Calculated properties

r2SCAN+rVV10 run on substrate-free HfO2 film with a thickness of 5 cation layers, cut parallel to the (111) plane of the polar Pca21 crystal, polar axis c, with 6 H2O taken up on each face per 45 Å² cell (remark: not checked against measurements; some molecules are loosely bound and turn easily; sensitive to the arrangement of H; the k-mesh can miss a band edge) finished: ionization energy at the positive polar face = 4.14 eV, ionisation potential at the negatively polarised face = 7.18 eV, χ (P⁺ surface) = 0.91 eV, electron affinity E_vac − EC on the side with negative bound polarization charge = 3.95 eV, calculated electronic band gap (counting any surface states) = 3.23 eV
HSE06 on r2SCAN+rVV10 geometries run on a free-standing (110) film of 7 cation layers cut from monoclinic (P21/c) ZrO2, bare (remark: not checked against measurements; the k-mesh can miss a band edge) finished: IP (surface with the higher vacuum level) = 6.40 eV, E_vac − E_VBM at the surface with the lower E_vac = 6.34 eV, electron affinity χ on the side with the higher vacuum level = 1.58 eV, electron affinity χ at the face with the lower vacuum level = 1.52 eV, calculated electronic band gap (counting any surface states) = 4.82 eV
r2SCAN+rVV10 run on isolated slab with 6 metal-atom layers built from bulk P42/nmc Hf0.5Zr0.5O2 in the (110) orientation, indexed on a 3.6 × 3.6 × 5.2 Å cell, Hf and Zr in alternate planes, with 2 HF taken up on each face per 26 Å² cell (remark: the same calculation in HSE06 missed its lab check; it may have no barrier to the lower form; sensitive to the arrangement of H; only metastable; the k-mesh can miss a band edge) finished: bulk-referenced ionization potential (average of the two surfaces) = 7.55 eV